r²SCAN predicts that a complex of a fluorine-for-carbon substitution and a scandium-for-silicon substitution in 4H-SiC (P6_3mc, no. 186) has a lowest energy found relative to the nearest pair (charge +2, 3.61 Å apart) of 1.53 eV.
r²SCAN gives a complex of a nitrogen-for-oxygen substitution and a tantalum-for-hafnium substitution in orthorhombic HfO2 (Pca2_1, no. 29) a lowest energy found relative to the nearest pair (charge 0, 4.0 Å apart) of 0.41 eV, a lowest energy found relative to the nearest pair (charge 0, 4.07 Å apart) of 0.43 eV, a lowest energy found relative to the nearest pair (charge 0, 4.16 Å apart) of 0.42 eV, a lowest energy found relative to the nearest pair (charge 0, 4.18 Å apart) of 0.43 eV, a lowest energy found relative to the nearest pair (charge 0, 4.42 Å apart) of 0.43 eV and a lowest energy found relative to the nearest pair (charge 0, 4.47 Å apart) of 0.41 eV.